Calculated properties

When the reaction Si-O + HCl → Si-Cl + H-O of one molecule with one Si-O bond in borosilicate glass with four B to 15 Si (modelled as Si30B8O72) (at one 1.62 Å bond picked as typical, with the attacked Si bonded to 4 O, and the leaving O to 2 Si at an angle of 130° to the bond) is calculated with PBE0-D3(BJ) on r²SCAN+rVV10 geometries (remark: the glass is a bond-switching model), the calculated band gap at Γ of the host cell before the molecule is added is 8.28 eV, the calculated reactant-state energy gap of the cell at the Gamma point (molecule alongside) is 7.79 eV and the calculated cell bandgap at the Γ point after the reaction is 8.00 eV. We ran r²SCAN+rVV10 on molybdenum disulfide (MoS₂) (#194) (2H polytype, in shear on (0001) along [2-1-10], other stresses relaxed) and found that its minimum eigenvalue of the acoustic tensor at 6.1% shear strain is 2.1 GPa. We ran HSE06-D3(BJ)//r²SCAN+rVV10 with a ωB97M-V cluster correction on the reaction N-GaMe2* + NH3 + NH3 → N-GaMe(NH2)* + CH4 + NH3 (co-reactant's ligand exchange; following N-H* + GaMe3 → N-GaMe2* + CH4; the grafted Ga is bonded to one N and one NH2 of the surface) on β-Si₃N₄(0001) functionalized with 6.0 NH₂ and 6.0 NH per square nanometer (1.50 nm² cell) (remark: not checked against measurements; other bonds change too) and found that its reaction energy with reactants and products at infinite separation is -0.46 eV and its E_des (both gaseous products) is 0.32 eV. When a regular O atom near the interface of amorphous SiO2 on β-Ga2O3(-201) (5.7 Å into the amorphous SiO2 from interface 1, total charge +1, reaction: O-H → H on another O, sought towards the channel's middle) is calculated with r²SCAN (remark: one path at one site in one model; not checked against measurements), the forward reaction barrier is 1.18 eV, the energy of the transition state relative to the final state is 0.98 eV and the reaction energy is 0.20 eV. When bilayer MoSSe with the S–S interface (Se–Mo–S/S–Mo–Se) and AbA BcB stacking (under a vertical pressure of 8 GPa, sites lettered from the bottom, anions in capitals) is calculated with HSE06 on r²SCAN+rVV10 geometries (remark: not checked against measurements), the calculated band gap is 0.74 eV. We ran HISS + transition-state theory with r²SCAN prefactors on oxygen vacancy in amorphous indium–silicon oxide (In:Si atomic ratio 5:1) (mean over sites) (remark: a learned potential made the glass; not checked against measurements) and found that its log10 rate constant (s⁻¹) at 100 °C for the lowest-barrier vacancy migration step, q = +2 is 2.7, its log10 rate constant (s⁻¹) at 250 °C for the lowest-barrier vacancy migration step, q = +2 is 5.7 and its log10 rate constant (s⁻¹) at 400 °C for the lowest-barrier vacancy migration step, q = +2 is 7.3. We ran HSE on Se on Si's site next to Te on Si's site in diamond cubic Si (Fd-3m) (net spin 0 μB at charge +2 and 1 μB at charge +1) (remark: such values missed their lab check) and found that its reorganisation energy λ for q = +2, starting at the q = +1 equilibrium geometry is 0.04 eV, its Huang–Rhys factor in charge state +2, starting from the geometry of charge state +1 is 2.1, its effective harmonic phonon energy of the q = +2 potential energy curve in the +2/+1 configuration coordinate diagram is 18 meV, its reorganisation energy λ for q = +1, starting at the q = +2 equilibrium geometry is 0.03 eV, its Huang–Rhys factor in charge state +1, starting from the geometry of charge state +2 is 2.0 and its effective harmonic phonon energy of the q = +1 potential energy curve in the +2/+1 configuration coordinate diagram is 18 meV. We ran RPBE on Re2/Cu(100) (lowest form found, unreacted with the surface) (remark: the same calculation in r2SCAN+rVV10 missed its lab check) and found that its binding energy per atom relative to isolated adatoms (positive = bound) is 1.35 eV, its E_(N−1) + E1 − EN (adsorbed clusters and isolated adatom) is 2.70 eV, its E_f/atom, referenced to the bulk metal is 3.01 eV and its E_bind per atom, free-atom reference (positive = stable) is 4.03 eV. When Mnᵢ in germanium (Ge) (at the measured lattice, charge +2, spin 5/2, about Td symmetry, nucleus: Mn with 10 Ge at 2.57 to 2.88 Å, part of the defect and with the most spin) is calculated with r²SCAN on HSE06 geometries, the Voronoi atomic spin population ρ is 4.184 electrons. When an O vacancy holding two H (charge +2) in amorphous multicomponent oxide with In, Ga and Zn cations in a mole ratio of 2:1:2 is calculated with r²SCAN (remark: not checked against measurements; a learned potential made the glass; without the cell's charged background, about 0.2 eV higher per unit of positive charge; with the core hole its sign may differ; some sites aren't minima in HSE06; some sites include a lasting rearrangement of the glass), the average over 7 defect sites of the mean initial-state O 1s core-level binding-energy shift of non-hydroxyl O atoms within 4 Å of the defect, relative to the same atoms without the defect is 0.12 eV, the initial-state chemical shift of the O 1s binding energy (average for O up to 4 Å from the defect, OH groups excluded, relative to their own defect-free values, lower end of the range over 7 sites) is 0.01 eV and the initial-state chemical shift of the O 1s binding energy (average for O up to 4 Å from the defect, OH groups excluded, relative to their own defect-free values, upper end of the range over 7 sites) is 0.21 eV. When Sr in place of Pb at the 180° domain wall on (110) in tetragonal PbTiO3 (with a and b clamped to SrTiO3, charge 0, defect at (0, 0, 0) of the non-polar parent's cell, one defect per 91 Å² of wall) is calculated with r²SCAN+rVV10 (remark: not checked against measurements), the defect–domain-wall binding energy (positive = attractive) is 0.096 eV and the absolute energy difference between the two domains is 0.000 eV. We ran r²SCAN on an O atom (bonded to 3 In and 1 Zn; to 4 In without the defect; 2.15 Å from the defect) at an O vacancy (charge +2; the missing O was bonded to 3 In and 1 Zn; nearest metals Zn at 1.8 Å, In at 2.5 Å, In at 2.7 Å, In at 2.7 Å and Zn at 3.0 Å) in amorphous In-Zn-O with In:Zn = 1:1 (remark: not checked against measurements; a learned potential made the glass; includes a lasting rearrangement of the glass; without the cell's charged background, about 0.2 eV higher per unit of positive charge; with the core hole its sign may differ) and found that its O 1s binding energy shift without final-state effects, relative to the O average in the defect-free film is 0.20 eV and its change in the atom's initial-state O 1s binding energy on introducing the defect is -0.18 eV. We ran spin-polarized r²SCAN+rVV10 on geometries relaxed without spin on a shorted capacitor of polar (Pca21) Hf0.5Zr0.5O2 (001) on Ti-ended TiN(111) and under Ta-ended TaN(111) (8 cation planes thick, ordered alloy, rock-salt TiN and rock-salt TaN strained to fit the film, abrupt single-domain model, polarization counted from cubic fluorite, polarized away from the top interface) (remark: the same calculation in HSE06 missed its lab check; an electrode reconstructed; the film became distorted at an interface) and found that its conduction-band offset from the electrode Fermi level (P away from the interface) is 0.99 eV, its EC − EF at the interface that the polarisation points towards is 0.35 eV, its depth of the valence-band maximum below the electrode Fermi level (P away from the interface) is 3.59 eV and its p-type Schottky barrier with polarisation pointing towards the interface is 4.23 eV. We ran HSE06 on r²SCAN geometries on an O atom (neighbours Zn at 1.91 Å (which has 4 O), Zn at 1.93 Å (4 O), In at 2.11 Å (4 O); 2.7 Å from the defect) at interstitial H (charge -1; as H on metal; nearest metals Zn at 1.7 Å, In at 1.9 Å, Zn at 2.2 Å, Zn at 3.3 Å and In at 3.5 Å) in amorphous multicomponent oxide with In, Ga and Zn cations in a mole ratio of 5:1:6 (remark: such values missed their lab check; a learned potential made the glass; usually not the lowest form at this charge) and found that its ¹⁷O quadrupolar coupling constant C_Q is 4.46 MHz and its EFG tensor asymmetry is 0.39. We ran r²SCAN+rVV10 on the etch step *IrO2 + *O → IrO3(g) (the Ir is an adatom, and takes O from the terrace) on Ir(111) whose terrace holds 8.8 O atoms per nm² (1.02 nm² cell) (remark: not checked against measurements; a higher saddle may lie on the way; its electronic state is in doubt) and found that its activation barrier is 0.86 eV and its reverse barrier from the adsorbed products is 0.96 eV. When the reaction Ni(Me-amd)2(g) + 7 CH3CH2OH(g) → Ni(s) + 7 CH2CHOH(g) + 2 N2(g) + 8 CH4(g) (Me-amd: N,N'-dimethylacetamidinate) is calculated with ωB97M-V with measured sublimation enthalpies (remark: this method missed its lab check), the ΔrH(298 K) is 0.40 eV. We ran r²SCAN+rVV10//rev-vdW-DF2 on surface SiH₃CH₃ splitting into CH₃ and SiH₃, all adsorbed, on Co/Si-terminated CoSi(100) precovered with 4.3 PF₃ per nm² (1.17 nm² cell) (remark: not checked against measurements; the slab's lower magnetic state isn't used) and found that its reaction energy at infinite separation of the adsorbed species is -0.13 eV. When the reaction RhCl(CO)2* → RhCl(CO)* + CO* on Rh(211) precovered with 10.3 B per nm² (1.07 nm² cell) is calculated with harmonic transition-state theory on r²SCAN+rVV10//rev-vdW-DF2 (remark: the same calculation in rev-vdW-DF2 missed its lab check on clean surfaces' barriers; the slab's lower magnetic state isn't used; may be too fast, as any rise to the separated fragments isn't counted), the log10 of the reaction probability per gas-surface collision at 300 °C is 0.0. When an ordered monolayer of the phosphonic acid C8H19O3P (R-PO(OH)2 → RPO3H* + ½ H2, R = octyl) on (110) face of bare tantalum is calculated with rev-vdW-DF2 (remark: not checked against measurements; a small difference, which magnifies errors), the reaction energy ΔEr per molecule inserted into the monolayer (from 3.72 to 4.35 molecules/nm², negative if downhill) is -3.3 eV and the reaction energy ΔEr per molecule inserted into the monolayer (from 4.35 to 5.21 molecules/nm², negative if downhill) is -3.1 eV. We ran r²SCAN with semicore states on a Ga atom (bonded to 5 O at 1.89 to 1.99 Å) in amorphous multicomponent oxide with In, Ga and Zn cations in a mole ratio of 2:3:1 (defect-free, quenched sample 3) (remark: such values missed their lab check; a learned potential made the glass) and found that its ⁷¹Ga quadrupole coupling C_Q (eQV_zz/h) is 24.8 MHz. We ran LAK on r²SCAN geometries on an O atom (bonded to 3 Ga at 1.81 to 1.95 Å) in Ga₂O₃ (amorphous) (defect-free, quenched sample 7) (remark: such values missed their lab check; a learned potential made the glass) and found that its ¹⁷O quadrupolar coupling constant C_Q is 5.41 MHz. We ran r²SCAN on the B(Ga)-Te(As) complex in gallium arsenide (GaAs) (charge +1, C3v symmetry, atom: the defect's B, with 3 As and 1 Te as neighbours) and found that its highest single-atom vibrational wavenumber with all other atoms frozen is 505 1/cm, its Einstein wavenumber along the intermediate principal axis (all other atoms fixed) is 505 1/cm and its single-atom vibrational frequency in the softest direction with all other atoms frozen is 412 1/cm. When Coᵢ in zinc-blende Si₀.₅Ge₀.₅ (#216) (an ordered alloy, charge 0, spin 3/2, about Td symmetry, nucleus: Ge with 4 Si at 2.40 Å, 4.81 Å from the atom with the most spin, mean of 4 alike) is calculated with r²SCAN on HSE06 geometries (remark: the isotropic part lacks core polarization), the a_iso(⁷³Ge) is -2.86 MHz and the ⁷³Ge dipolar hyperfine constant T (A∥ = a_iso + 2T) is -0.07 MHz. When the reaction O-AlMe(OiPr)* + NH2 → O-AlMe(OCMe2)* + NH3 (hydrogen abstraction by a radical; following O-H* + AlMe2(OiPr) → O-AlMe(OiPr)* + CH4; the grafted Al is bonded to one O and one OH of the surface) on SiO₂(101) (α-cristobalite, 4.9 single silanols/nm²) (1.63 nm² cell) is calculated with RPBE//r²SCAN+rVV10 (remark: not checked against measurements; no other adsorption site was searched), the E(pre-reaction complex) − E(surface) − E(gas-phase reactant) is -0.37 eV. When I abstraction by adsorbed Al(N(CH₃)₂)3 from CuI* on Al/Cu-terminated η2-CuAl(001) (lattice axes ordered b < c < a), forming Al(N(CH₃)₂)3I* and Cu* is calculated with optB88-vdW//rev-vdW-DF2 (remark: the same calculation in rev-vdW-DF2 missed its lab check; the barrier may be too low, as DFT didn't follow the whole path), the ΔE‡ from the separately adsorbed reactants is 1.16 eV. When P interstitial in a-Ni₅₀Ta₅₀ (relaxed from the largest voids, mean over sites) is calculated with r²SCAN (remark: a learned potential made the glass), the QB(P), relaxed site is -1.21 e, the volume enclosed by the zero-flux surfaces around P at its equilibrium site is 14.5 Å3, the magnetic moment of P at rest is 0 Bohr magnetons and the d_min(P–X) at rest, X = any neighbouring atom is 2.19 Å. We ran DD-PBE0 on HSE06 geometries on a vanadium atom occupying a La lattice site in A-lanthanum oxide (charge 0, spin 1, about C3v symmetry, nucleus: O with 1 V at 1.91 Å and 3 La at 2.51 to 2.57 Å, 1.91 Å from the atom with the most spin, mean of 3 alike) and found that its ¹⁷O hyperfine coupling (Axx + Ayy + Azz)/3 is 2.75 MHz, its anisotropic ¹⁷O hyperfine coupling constant b (A∥ = a + 2b) is -3.52 MHz, its ¹⁷O NQCC is 1.23 MHz and its Voronoi atomic spin population ρ is 0.020 electrons. We ran r²SCAN on a Ga atom (bonded to 4 O; 3.75 Å from the defect) at an O vacancy with one H 2.2 Å away (charge -1; as H on metal; the missing O was bonded to 2 Ga and 1 Zn; the metals nearest to the vacant site are Ga at 1.2 Å, Zn at 1.9 Å, Ga at 2.4 Å, Ga at 2.7 Å and Zn at 3.1 Å) in amorphous Ga-Zn-O with Ga:Zn = 2:1 (remark: not checked against measurements; a learned potential made the glass; metals trap two of the electrons; without the cell's charged background, about 0.2 eV higher per unit of positive charge; with the core hole its sign may differ) and found that its Ga 1s binding energy shift without final-state effects, relative to the Ga average in the defect-free film is 0.12 eV and its change in the atom's initial-state Ga 1s binding energy on introducing the defect is 0.30 eV. We ran binary-encounter-Bethe (BEB) theory on G0W0 levels//ωB97X-D3(BJ) on gaseous In(NCO)2 (name: bis(isocyanato)indium) (remark: not checked against measurements) and found that its E(σ_max) for electron-impact ionization is 90 eV. We ran PBEsol ΔSCF on r²SCAN+rVV10 geometries on a C atom (in C6H14NSi; bonded to 3 H and C; one of 4 alike) of reacted SiH3(NiPr2) (split into C6H14NSi (on O and Ru) and 3 × H (on Ru)) on (2×2)-O_hcp/Ru(0001) at θ_O = 0.25 (coverage 0.99 per nm²) (remark: not checked against measurements; other products may be lower; the hole is probably overscreened in this small cell) and found that its C 1s binding energy shift with respect to C bound to 3 H and another C in gaseous SiH₃(NiPr₂) (adsorbate-free surface's work function added) is -0.56 eV. We ran HISS on Os(Mg) in magnesium oxide (MgO) (net spin 2 μB at charge +2 and 1 μB at charge +1) and found that its ΔQ (+2/+1) is 1.05 amu^½ Å and its largest atom displacement on changing charge state, +2/+1 is 0.10 Å. When MgZnO₂ (Pmc21) with 6.25% of the Zn sites occupied by Ta (1.3×10²¹ cm⁻³) (ordered alloy, periodic array of neutral dopants, at the undoped r2SCAN lattice, lowest competing form, site symmetry m) is calculated with r²SCAN (remark: not checked against measurements), the energy relative to the preferred form with site symmetry m is 0.09 eV, the average bond length around Ta is 1.982 Å, the d_min(Ta–NN) is 1.947 Å, the maximum nearest-neighbour distance of Ta is 2.087 Å, the Ta displacement from the substitutional site is 0.26 Å and the magnetic moment per dopant atom is 0.99 Bohr magnetons.